A surface Ru atom (bonded to 9 Ru, and to C of the adsorbate; level with the adsorbate-free surface's top heavy atom; one of 3 alike) beside the adsorbed product of the step Ru(dmbd)(CO)3 → C9H9O3Ru* + H* (Ru(dmbd)(CO)3 dissociates at a C-H bond of one of the diene's methyls; dmbd = 2,3-dimethylbutadiene) on bare (0001)-oriented ruthenium surface (at a coverage of 0.99/nm²) was studied in r2SCAN ΔSCF on r2SCAN+rVV10 geometries (remark: its lab check passed, but had no case like this; the product may have lower forms), where its ruthenium 3d5/2 electron binding energy below the Fermi level after calibration against a single experimental peak equals 279.71 eV, its XPS chemical shift of Ru 3d5/2 from the substrate component equals -0.28 eV, its Ru 3d5/2 core-level shift excluding final-state screening, relative to the same line of the substrate equals -0.25 eV and its final-state component of the Ru 3d5/2 CLS (referenced to the substrate line) equals -0.03 eV.